Computed values

compound & system & method & nearest-neighbour Mg–Mo spacing (minimum) [Å] & QTAIM (Bader) atomic charge of the Mg solute [e] & additional expansion perpendicular to the boundary plane vs. the clean boundary [Å] \\
\hline
Mg at the Σ3 (111) symmetric tilt boundary about [1-10] in bcc Mo & solute in place of Mo, solute density per area 1.45 nm⁻² & r2SCAN & 2.88 & 1.55 & 0.06 \\